Computed values

At the optB88-vdW on rev-vdW-DF2 geometries level, an ordered monolayer of the sulfonic acid C8H18O3S (R-SO3H → RSO3* + H*, R = octyl, H* on a surface anion) on bare α-Al2O3(1-102) (4.11 molecules per nm², 1 per cell) (remark: not checked against measurements) shows a grafting energy per molecule from the vapour onto the ungrafted surface (favourable when negative) of -4.43 eV. According to r2SCAN+rVV10, the reaction SbH3(g) → SbH2* + H* (dissociative adsorption; SbH2 goes to the Ga atom and H to the P atom) at two bonded surface atoms (bare Ga and bare P) on clean GaP(110) (1.25 nm² cell) (remark: its k-points omit Γ, so the gap may be too wide) has an E$_{HOMO}$ (slab, vs. vacuum, before reaction) of -5.79 eV and a slab LUMO energy relative to vacuum before the reaction step of -3.92 eV.